Computed values

At the GGA-PBE level, the Mo2WTa (010) surface (Cmm2) (thickness t = 9.1 Å) shows a near-Fermi-level density of states (DOS, window half-width ≈ 0.2 eV) of 0.805 states/eV per atom.